Simulation summary

r2SCAN+rVV10 run on C22H24N2O6 (space group P-1) finished: G-modulus = 6.7 GPa, modulus of elasticity in tension = 17.6 GPa, lateral contraction ratio ν = 0.31, ρ_calc = 1.56 g/cm³, hydrostatic bulk modulus = 14.6 GPa, universal elastic anisotropy index = 5.6
r²SCAN run on La2Cu2Si (space group C2/m, monoclinic) finished: saturation magnetization = 0.025 T, degree of spin polarisation at the Fermi energy = 11 %
r2SCAN+rVV10 run on FrCeSe2 (space group R-3m) finished: average volume per atom = 35.8 Å³ per atom
r²SCAN run on Y2SnSi (space group Amm2, orthorhombic) finished: R(450 nm) = 46 %, R(550 nm) = 42 %, R(633 nm) = 40 %, R(650 nm) = 40 %
HSE run on La3CuSiS7 (space group P63) finished: calculated bandgap energy = 2.67 eV
r²SCAN run on BiMo6Se8 (space group R-3, rhombohedral) finished: mean Bi Bader volume = 25.0 Å3, mean Mo Bader volume = 14.2 Å3, mean Se Bader volume = 25.9 Å3
r2SCAN+U run on K5Ti2F12 (space group P1, triclinic) finished: enthalpy of formation = -3.40 eV per atom
r2SCAN+U run on MnTi2NbO8 (space group Cmmm) finished: stiffness coefficient c44 = 94.6 GPa, stiffness coefficient c55 = 74.6 GPa, stiffness coefficient c66 = 36.5 GPa
r2SCAN+U+rVV10 run on Fe2IrCl8 (space group Cm) finished: largest spin magnetic moment in an atom-centered sphere = 3.82 μB
r²SCAN run on Rb4Nb2Si8O23 (space group P-1, triclinic) finished: average volume per atom = 14.8 Å³ per atom
r2SCAN+U run on SrCoF6 (space group R-3, rhombohedral) finished: B/G ratio = 2.49, P-wave velocity V_P = 3.08 km/s, shear wave velocity = 1.58 km/s, Debye sound velocity v_D = 1.77 km/s, Debye characteristic temperature = 220 K, lower limit of lattice thermal conductivity = 0.61 W m-1 K-1
r²SCAN run on SrRh6Sn3Sb (space group P-6m2, hexagonal) finished: electron occupation of the 5s subshell per antimony atom = 1.5, mean energy of the filled antimony 5s states measured from the Fermi level = -10.77 eV, electron occupation of the 5p subshell per antimony atom = 3.1, mean energy of the filled antimony 5p states measured from the Fermi level = -4.79 eV
r2SCAN+U run on Cs3Pu2Cl9 (space group R-3c, rhombohedral) finished: absolute value of the spin moment μ_S at the Pu site (SOC included) = 4.49 μB, spin contribution to the total magnetic moment with SOC = 9.70 μB per formula unit
r²SCAN run on NiCuAuZn (space group Pmmm) finished: calculated bandgap energy = 0.00 eV
HSE run on CsTlNiBr6 (space group P312, trigonal) finished: calculated minimum direct energy gap = 2.66 eV, calculated electronic band gap E_g with SOC included = 2.52 eV
GW (G0W0@r2SCAN) run on orthorhombic CsAlH4 finished: calculated bandgap energy = 8.17 eV
r²SCAN run on Li2HfF6 (space group P-31m, trigonal) finished: E(VB) − E(VB−1) = 0.00 eV
r²SCAN run on La4YSn3 (space group I4/mcm, tetragonal) finished: saturation magnetization = 0.078 T, degree of spin polarisation at the Fermi energy = 54 %
r2SCAN+U run on NaV2O5 (space group Pmn21, orthorhombic) finished: CBM effective mass = 35.00 m₀
r²SCAN run on TiRuPtCu (space group Pmmm, orthorhombic) finished: L* (CIELAB colour) = 85, CIE 1976 a* coordinate = -2, yellowness (b*) = -1, chroma C* = 2
r²SCAN run on Ca28Ga11 (space group Imm2, orthorhombic) finished: Ca–Ga nearest-neighbor distance = 3.02 angstrom
r²SCAN run on Ag2ZnInS4 (space group I-4) finished: absorptive part of the interband relative permittivity at 0.5 eV = 12, absorptive part of the interband relative permittivity at 0.75 eV = 6.3, absorptive part of the interband relative permittivity at 1 eV = 4.9, absorptive part of the interband relative permittivity at 1.25 eV = 2.3, absorptive part of the interband relative permittivity at 1.5 eV = 1.1, absorptive part of the interband relative permittivity at 2 eV = 0.60
HSE run on C14H16CdN2O6S (space group C2/c, monoclinic) finished: calculated minimum direct energy gap = 3.51 eV, calculated electronic band gap E_g with SOC included = 3.51 eV
r²SCAN run on HfTaAl6 (space group P4/mmm, tetragonal) finished: R(450 nm) = 57 %, R(550 nm) = 52 %, R(633 nm) = 51 %, R(650 nm) = 51 %
r²SCAN run on Sc5Co2Pt (space group I4/mcm) finished: net magnetization = 0.02 μ_B/atom
r²SCAN run on Sr3Au2In3 (space group Cmcm, orthorhombic) finished: reflectance dip wavelength = 410 nm, reflectivity at the dip = 44 %
r²SCAN run on FePt12Cu3 (space group P4/mmm) finished: enthalpy of formation = -0.18 eV per atom
r2SCAN+U run on CaCu3V4O12 (space group R-3, rhombohedral) finished: net magnetization = 0.05 μ_B/atom
HSE run on ZrTiSe4 (space group C2/m) finished: calculated bandgap energy = 0.44 eV
r2SCAN+rVV10 run on RbNdSe2 (space group R-3m, rhombohedral) finished: G-modulus = 23.7 GPa, modulus of elasticity in tension = 59.1 GPa, lateral contraction ratio ν = 0.25, ρ_calc = 5.00 g/cm³, hydrostatic bulk modulus = 38.7 GPa, universal elastic anisotropy index = 0.74
r²SCAN run on CeB4 (space group P4/mbm) finished: average interband ε₂ between 800 and 2500 nm = 22
r2SCAN with spin–orbit coupling run on BaSnGe (space group P3m1, trigonal) finished: valence-band spin-splitting energy = 37 meV, CB spin splitting = 96 meV